First-principles data

According to r²SCAN+U, CoFe5(PO4)6 [R3] has a n(O 2p) per atom summed over filled states of 5.1 and an occupied O 2p band centre relative to the VBM of -2.96 eV.

At the r2SCAN level, Cs₃PtH₅ [No. 127] shows an energy offset between the first and second valence bands of 0.80 eV.

At the r2SCAN level, L10 NiPt [P4/mmm] shows a L* of 86, a color coordinate a* of 1, a CIELAB b* (+ yellow, − blue) of 3 and a CIELAB chroma C* of 3.

According to r²SCAN+rVV10, Sc2SbTe [R3m] has a n(Sc 3d) per atom summed over filled states of 1.9, an occupied Sc 3d band centre relative to E_F of -2.43 eV, a n(Sb 5s) per atom summed over filled states of 1.6, an occupied Sb 5s band centre relative to E_F of -9.86 eV, a n(Sb 5p) per atom summed over filled states of 4.0 and an occupied Sb 5p band centre relative to E_F of -2.98 eV.

At the HSE06 level, Tl₂GeBrCl₃ [No. 107] shows a computed E_g of 1.9 eV.

At the r²SCAN+rVV10 level, platinum disulphide [No. 166] shows a V_zz(S) of -6.01 ×10²¹ V/m², a sulfur electric field gradient (EFG) asymmetry parameter of 0.00, an absolute value of the nuclear quadrupole coupling constant of sulfur of 10.1 MHz and a highest S NQR frequency of 5.04 MHz.

At the HSE06 level, BaIn₂As₂ [No. 10] shows a computed E_g of 0.7 eV.

According to r2SCAN, Pd5SbP [P4/mmm] has a reflectivity at 450 nm of 50 %, a reflectivity at 550 nm of 52 %, a reflectivity at 633 nm of 52 % and a reflectivity at 650 nm of 52 %.

At the r2SCAN level, Ca3PtIn3Sn2 [P-62m] shows a heat of formation of -0.7 eV/atom.

At the r²SCAN+U level, Ba₂Nd₂Cu₂Ti₂O₁₁ [No. 123] shows an average Bader volume of Ba of 21.7 Å^3, an average Bader volume of Nd of 15.6 Å^3, an average Bader volume of Cu of 9.9 Å^3, an average Bader volume of Ti of 6.6 Å^3 and an average Bader volume of O of 12.2 Å^3.

At the r2SCAN level, ordered Ba₀.₇₅Ca₀.₂₅ [No. 10] shows an average Bader volume of Ba of 56.6 Å^3 and an average Bader volume of Ca of 65.9 Å^3.

According to r2SCAN, FeCu₅Au₆ [No. 71] has a density of states at the Fermi level of 0.32 per eV per atom.